Calculated properties

Co3Ag4Cu5 [P3m1]
functional: PBEsol
density of states within about 0.4 eV of the Fermi energy: 0.591 states/eV per atom
spin polarization P close to the Fermi level: -47.15 %
maximum spin magnetic moment on a single atom: 1.746 μB

W3B2 [P4/mbm]
functional: MS0
density of states within about 0.4 eV of the Fermi energy: 0.426 states/eV per atom

ScRh2PtB [P2/m], Zn_Pt, 1 out of 6
functional: HSE06
density of states within about 0.4 eV of the Fermi energy: 0.156 states/eV per atom

Sr3Ru4Sn4 [I-42m], neutral Sn vacancy, 33-atom cell
functional: GAM
density of states within about 0.4 eV of the Fermi energy: 0.745 states/eV per atom

MgIn2Bi [P4/mmm]
functional: PBEsol
remark: doubtful
density of states within about 0.4 eV of the Fermi energy: 0.445 states/eV per atom

ThOs2 [Fd-3m], neutral V_Os, 24 atoms per supercell
functional: r2SCAN
density of states within about 0.4 eV of the Fermi energy: 0.955 states/eV per atom

ZrTi2Al5 [C2/m], neutral V_Zr, 32 atoms per supercell
functional: HSE06
density of states within about 0.4 eV of the Fermi energy: 0.405 states/eV per atom

V5RuGe2 [P-4m2], Fe substituting for Ru, 1 in 4
functional: HSE06
density of states within about 0.4 eV of the Fermi energy: 0.404 states/eV per atom

Ni8AgCu3Sn4 [P4/mmm], Ga_Sn (next to 4 Ag, 2 Cu and 8 Ni), 1 out of 8
functional: r2SCAN
density of states within about 0.4 eV of the Fermi energy: 0.550 states/eV per atom

NbAu2 [P6/mmm], Ga substituting for Nb, 1 in 9
functional: r2SCAN
density of states within about 0.4 eV of the Fermi energy: 0.450 states/eV per atom

SnSi3C2Ge2 [Fmm2]
functional: GFN1-xTB (tight binding)
remark: doubtful: it relaxed to a cell whose proportions differ from the given one's by over 8%
density of states within about 0.4 eV of the Fermi energy: 0.166 states/eV per atom

Rh5Sn [Cmmm]
functional: BEEF-vdW
density of states within about 0.4 eV of the Fermi energy: 1.209 states/eV per atom

Sr3Mg2Au4Ga2 [P-3m1], neutral V_Sr (next to 6 Au, 3 Ga and 3 Mg), 44 atoms per supercell
functional: PBEsol
density of states within about 0.4 eV of the Fermi energy: 0.486 states/eV per atom

Ir2B3 [P63/mmc], neutral O interstitial, 70-atom cell
functional: HSE06
remark: doubtful: the cells may differ in a second way, such as a distortion that only some of them made, so their differences needn't come from the stated change
density of states within about 0.4 eV of the Fermi energy: 0.146 states/eV per atom

Zr4AsS5 [C2/m]
functional: PBEsol
density of states within about 0.4 eV of the Fermi energy: 0.407 states/eV per atom

AgBF5 [P4/n], O_F (2-fold site), 10% O doping
functional: r2SCAN
density of states within about 0.4 eV of the Fermi energy: 0.252 states/eV per atom

Au8Cu4Bi [C2/m], neutral Bi_Au (site 2 of 4), 26 atoms per supercell
functional: PBEsol
density of states within about 0.4 eV of the Fermi energy: 0.360 states/eV per atom

BaMg4GeSi2 [P4/mmm], neutral Ba vacancy, 32-atom cell
functional: PBEsol
density of states within about 0.4 eV of the Fermi energy: 0.232 states/eV per atom

HfZr4MoN6 [P3m1]
functional: vdW-DF2
density of states within about 0.4 eV of the Fermi energy: 0.429 states/eV per atom

K3Na3Nb8P5O35 [R32]
functional: PBEsol
density of states within about 0.4 eV of the Fermi energy: 0.152 states/eV per atom

Rh3Al4 [R-3m], neutral V_Rh (11-fold site), 28 atoms per supercell
functional: HISS
density of states within about 0.4 eV of the Fermi energy: 0.275 states/eV per atom

Sn5SiGe6 [P1]
functional: WC
density of states within about 0.4 eV of the Fermi energy: 0.100 states/eV per atom

Sr5CaNi3Si9 [Amm2]
functional: r2SCAN
density of states within about 0.4 eV of the Fermi energy: 0.313 states/eV per atom
excess enthalpy over a mechanical mixture of P-62m Ca2NiSi3 and P-62m Sr2NiSi3: -6.433 meV atom⁻¹

MoPt2Si3 [Pmc21], neutral Mo_i, 24 atoms per supercell
functional: r2SCAN
density of states within about 0.4 eV of the Fermi energy: 0.280 states/eV per atom